formula  theory  remark  result
C2/m ZnV₂O₆ (001) grown on R3̄m SrCN₂ (011̄2)  r2SCAN+rVV10  -  work of separation 0.758 J/m^2; shortest nearest-neighbour distance across the interface 2.06 Å; interface dipole 1.79 eV
P63/mmc VP(10-10) on P63/mmc Ru(10-11), fit 3  r2SCAN+rVV10  -  work of separation 4.35 J/m^2; shortest nearest-neighbour distance across the interface 2.17 Å; junction contact potential -0.114 eV
P4₂/mnm V₈N (100) grown on P2₁3 CoSi (100)  r2SCAN+rVV10  -  work of separation 5.03 J/m^2; shortest nearest-neighbour distance across the interface 2.25 Å; junction contact potential 0.268 eV
F4̄3m CdTe (110) grown on F4̄3m ScPtSb (110)  r2SCAN+rVV10  -  work of separation 1.40 J/m^2; shortest nearest-neighbour distance across the interface 2.78 Å; interface dipole -0.176 eV
Fm3̄m BaS (100) grown on Cmcm MgTi₂O₅ (110)  r2SCAN+rVV10  -  work of separation 0.647 J/m^2; shortest nearest-neighbour distance across the interface 2.47 Å; interface dipole -0.780 eV
Fm-3m Al(111) on Pnna GeAsSe(001), fit 2  r2SCAN+rVV10  this method failed a lab check: work of separation  work of separation 0.467 J/m^2
Fddd InOF (101) grown on F4̄3m ZrCoBi (110)  r2SCAN+rVV10  -  work of separation 2.25 J/m^2; shortest nearest-neighbour distance across the interface 1.98 Å; interface dipole 1.15 eV
Sn(100) on SnO2(100) (rutile structure)  r2SCAN+rVV10  this method failed a lab check: a work of adhesion's change between two substrates  work of separation 0.790 J/m^2; work of adhesion (lesser of the work of separation and twice the metal surface energy) 0.786 J/m^2; angle of contact 71.1 degrees
Fm3̄m ScN (100) grown on P4₂/nmc ZrO₂ (001)  r2SCAN+rVV10  -  work of separation 1.85 J/m^2; shortest nearest-neighbour distance across the interface 2.05 Å; interface dipole -1.55 eV
P6/mmm TaB2(10-11) on R-3m GeSb2Te4(0001)  r2SCAN+rVV10  this method failed a lab check: work of separation  work of separation 0.669 J/m^2
P4/mmm CoPt (001) grown on R3̄m MgAl₂Se₄ (0001), coincidence cell 2  r2SCAN+rVV10  this method failed a lab check: work of separation  work of separation 0.679 J/m^2
Fm3̄m AcH₂ (110) grown on Fm3̄m ZrC (100)  r2SCAN+rVV10  -  work of separation 1.20 J/m^2; shortest nearest-neighbour distance across the interface 2.76 Å; junction contact potential -2.33 eV
Im-3m Ta(111) on P-3m1 La2O2S(0001)  r2SCAN+rVV10  this method failed a lab check: work of separation  work of separation 2.11 J/m^2
R-3c Ga2O3(0001) on P63/mmc BN(0001)  r2SCAN+rVV10  -  work of separation 0.543 J/m^2; shortest nearest-neighbour distance across the interface 2.58 Å; interface dipole 1.35 eV
Fm3̄m Pt (111) grown on P6₃/mmc Ti₂GaN (0001)  r2SCAN+rVV10  -  work of separation 6.55 J/m^2; shortest nearest-neighbour distance across the interface 2.40 Å; junction contact potential 0.873 eV
Im3̄m V (110) grown on P6₃/mmc Ti₂AlC (0001)  r2SCAN+rVV10  -  work of separation 4.56 J/m^2; shortest nearest-neighbour distance across the interface 2.51 Å; junction contact potential -0.0825 eV
Fm-3m HfO2(111) on P63/m Ca5P3O12F(0001)  r2SCAN+rVV10  -  work of separation 0.788 J/m^2; shortest nearest-neighbour distance across the interface 2.16 Å; interface dipole 1.53 eV
F4̄3m SiC (110) grown on Ama2 Sr₂GeSe₄ (100)  r2SCAN+rVV10  -  work of separation 0.774 J/m^2; shortest nearest-neighbour distance across the interface 2.32 Å; interface dipole 1.71 eV
R3̄m LiCoO₂ (0001) grown on I4̄2d CuGaSe₂ (103)  r2SCAN+rVV10  -  work of separation 0.424 J/m^2; shortest nearest-neighbour distance across the interface 2.55 Å; interface dipole -2.77 eV
two-layer LaGeI slab  r2SCAN+rVV10  -  work of separation 0.219 J/m^2; k_s 9.22 GPa/nm; z_min(upper-layer nuclei) − z_max(lower-layer nuclei) 3.37 Å
Ibam SiSe2(010) on F-43m LuNiSb(110)  r2SCAN+rVV10  -  work of separation 0.882 J/m^2; shortest nearest-neighbour distance across the interface 2.37 Å; interface dipole 0.910 eV
P63/mmc Mg(10-10) on P63/mmc ZrNi3(10-11)  r2SCAN+rVV10  -  work of separation 3.39 J/m^2; shortest nearest-neighbour distance across the interface 2.44 Å; junction contact potential -1.02 eV
Fm-3m SrSe(100) on F-43m GaSb(100)  r2SCAN+rVV10  -  work of separation 0.617 J/m^2; shortest nearest-neighbour distance across the interface 2.65 Å; interface dipole -1.44 eV
Fm3̄m K₂S (110) grown on I4̄2d CuInSe₂ (101)  r2SCAN+rVV10  -  work of separation 0.638 J/m^2; shortest nearest-neighbour distance across the interface 2.50 Å; interface dipole -2.38 eV
Fm3̄m KBr (100) grown on Fm3̄m AgBr (100)  r2SCAN+rVV10  -  work of separation 0.312 J/m^2; shortest nearest-neighbour distance across the interface 2.85 Å; interface dipole -0.767 eV
F4̄3m AlSb (110) grown on F4̄3m InP (110)  r2SCAN+rVV10  -  work of separation 1.70 J/m^2; shortest nearest-neighbour distance across the interface 2.35 Å; interface dipole -0.0309 eV
P6₃/mmc GaSe (0001) grown on Fm3̄m CeO₂ (111)  r2SCAN+rVV10  -  work of separation 0.456 J/m^2; shortest nearest-neighbour distance across the interface 3.36 Å; interface dipole -0.406 eV
P6̄m2 WC (112̄0) grown on C2/m NbAs₂ (101̄)  r2SCAN+rVV10  -  work of separation 2.15 J/m^2; shortest nearest-neighbour distance across the interface 1.95 Å; junction contact potential -0.333 eV
P4₂/mnm NiF₂ (100) grown on P4₂/mnm TiO₂ (100)  r2SCAN+rVV10  -  work of separation 2.26 J/m^2; shortest nearest-neighbour distance across the interface 1.96 Å; interface dipole 0.469 eV
P6222 NbGe2(10-11) on Pca21 ZrO2(100)  r2SCAN+rVV10  this method failed a lab check: work of separation  work of separation 1.18 J/m^2
Pnma LaRhO₃ (100) grown on Pnma LaGaO₃ (100)  r2SCAN+rVV10  -  work of separation 3.34 J/m^2; shortest nearest-neighbour distance across the interface 2.00 Å; interface dipole -0.478 eV
R3̄m RbLaO₂ (0001) grown on P6₃/mmc WS₂ (0001)  r2SCAN+rVV10  -  work of separation 0.273 J/m^2; shortest nearest-neighbour distance across the interface 3.34 Å; interface dipole -2.56 eV